{"formula": "N interstitial in a TaC(001)/monoclinic HfO2(001)/TaC(001) stack", "case": "2.0 Å from the outermost electrode layer at interface 1, areal density 7.5×10¹³ cm⁻²", "xc": "HSE06", "remark": "one site in one model; the defect moves or rebonds away from this site", "electrons donated by the defect to the electrode (Bader)": -1.29, "charge state of the N atom by Bader charge partitioning [e]": -1.66}
{"formula": "gaseous NiCl2(AsH3)", "case": "name: (arsine)dichloronickel", "xc": "PBE0-D3(BJ)//ωB97X-D3(BJ)", "remark": "not checked against measurements", "vertical ionisation energy (VIE) [eV]": 9.56, "adiabatic ionisation energy [eV]": 9.12, "EA_vert [eV]": 2.21, "electron affinity (adiabatic) [eV]": 2.41, "vertical detachment energy of the anion [eV]": 2.64}